First-principles data

* slab model of the orthorhombic Pbcn HfO2 (010) surface (free-standing, 2 cation layers), hkl relative to a 4.9 Å × 5.7 Å × 5.2 Å cell, unpassivated: PBEsol on r2SCAN+rVV10 geometries (remark: not checked against measurements) surface energy γ (mean of both faces) 1.36 J m⁻², energy with respect to the bulk monoclinic (P21/c) phase 1217.8 meV per cation, E(parent bulk) − E(monoclinic P21/c bulk) 133.1 meV per cation, magnitude of the vacuum-level offset between the two faces 0.00 eV
* free-standing (001) slab of monoclinic (P21/c) Hf0.5Zr0.5O2 with 6 cation layers, alternating Hf and Zr planes, 2 H2O adsorbed per 27 Å² cell on each surface: HSE06 on r2SCAN+rVV10 geometries (remark: the same calculation in r2SCAN+rVV10 missed its lab check) surface energy γ (mean of both faces, relative to the crystal and free H2O at 0 K) 0.02 J m⁻², mean H2O uptake energy per molecule, relative to the adsorbate-free film (negative if downhill) -1.259 eV
* polar o-phase (Pca21) ZrO2 (101) film with 12 layers of metal ions and vacuum on both sides, polar direction c, 37 Å² surface cell with 1 H⁺ attached to the negative face and 1 OH⁻ to the positive face: one-shot HSE06 on r2SCAN+rVV10 orbitals and geometries (remark: not checked against measurements) surface energy γ (mean of both faces, relative to the crystal and free H2O at 0 K) 1.16 J m⁻², excess energy over the bulk monoclinic (P21/c) polymorph and free H2O molecules at 0 K 285.7 meV per cation, E(parent bulk) − E(monoclinic P21/c bulk) 62.4 meV per cation